Q: What does HSE06 hybrid DFT give for NbSn2S5Se [P3m1] (uniaxial strain ε = -0.75% along [11-20])?
A: The calculated VBM–CBM gap is 0.00 eV.

Task: estimate the r2SCAN meta-GGA result for Nb8Rh [Fmmm].
Answer: density of states N(E) averaged over approximately E_F ± 0.2 eV 0.882 states/eV per atom, Voigt–Reuss–Hill shear modulus 52.78 GPa, VRH Young's modulus 144.9 GPa, Hill-averaged Poisson ratio 0.372, polycrystalline longitudinal sound velocity 5.385 km s⁻¹ and polycrystalline transverse sound velocity 2.427 km s⁻¹

Q: What does rVV10 give for C8H14O4 [P1] (at 2 GPa) (remark: doubtful)?
A: The hole effective mass (harmonic mean over directions) is 3.160 m0.

Q: What does r2SCAN meta-GGA give for MoNi5 [P-62m] (at 20 GPa)?
A: The a-axis lattice constant is 4.266 Å, the c lattice constant is 3.974 Å, the density ρ is 10.32 g/cm3, the mean NN distance is 2.430 Å, the shortest Mo–neighbor distance in the first coordination shell is 2.463 Å and the d_max from Mo to its first coordination shell is 2.474 Å.